a-InGaZnO4 (cooling rate 270 K/ps), Zn atom (bonded to 4 O; 3.01 Å from the defect) at interstitial H (charge -1; as H on metal; nearest metals Zn at 1.6 Å, In at 1.8 Å, Ga at 2.5 Å, Zn at 3.0 Å and In at 3.2 Å) | HSE06 on r²SCAN geometries (remark: such values missed their lab check; a learned potential made the glass; usually not the lowest form at this charge) | quadrupole coupling C_Q of ⁶⁷Zn 17.5 MHz
a-In-Zn-O (cation ratio In:Zn = 1:3), Zn atom (bonded to 3 O and 1 H; to 4 O without the defect; 1.81 Å from the defect) at an O vacancy holding two H (charge +2; as one H on metal and a hydroxyl; the missing O was bonded to 1 In and 3 Zn; nearest metals Zn at 2.0 Å, Zn at 2.3 Å, Zn at 2.4 Å, In at 2.4 Å and Zn at 3.2 Å) | LAK on r²SCAN geometries (remark: such values missed their lab check; a learned potential made the glass) | quadrupole coupling C_Q of ⁶⁷Zn 29.3 MHz
amorphous In-Ga-Zn oxide (In:Ga:Zn = 1:1:2), Zn atom (bonded to 3 O; 3.46 Å from the defect) at an O vacancy holding one H (charge +1; as H on metal; the missing O was bonded to 1 In, 1 Ga and 2 Zn; nearest metals In at 2.0 Å, Zn at 2.3 Å, Zn at 2.4 Å, Ga at 2.7 Å and Zn at 3.5 Å) | HSE06 on r²SCAN geometries (remark: such values missed their lab check; a learned potential made the glass; includes a lasting rearrangement of the glass) | quadrupole coupling C_Q of ⁶⁷Zn 50.6 MHz
a-Ga-Zn-O (cation ratio Ga:Zn = 1:5), Zn atom (bonded to 4 O; 3.56 Å from the defect) at an O vacancy holding two H (charge +2; as one H on metal and a hydroxyl; the missing O was bonded to 2 Ga and 1 Zn; nearest metals Ga at 1.4 Å, Zn at 1.9 Å, Ga at 2.3 Å, Zn at 3.6 Å and Zn at 3.6 Å) | LAK on r²SCAN geometries (remark: such values missed their lab check; a learned potential made the glass; includes a lasting rearrangement of the glass) | quadrupole coupling C_Q of ⁶⁷Zn -29.2 MHz
a-InGaZnO (In:Ga:Zn = 2:1:3), Zn atom (bonded to 4 O; to 6 O without the defect; 3.15 Å from the defect) at interstitial H (charge -1; as a hydroxyl; nearest metals In at 2.5 Å, Zn at 2.7 Å, In at 2.8 Å, In at 2.8 Å and In at 3.1 Å) | LAK on r²SCAN geometries (remark: such values missed their lab check; a learned potential made the glass; it may ionize in a larger cell; metals trap two of the electrons, and in HSE06 such forms are almost never as stable as charge +1; includes a lasting rearrangement of the glass) | quadrupole coupling C_Q of ⁶⁷Zn -17.5 MHz